Simulation summary

r2SCAN run on In9Mn2 (P2_1/c) finished: magnetic moment = 0.00 μB/atom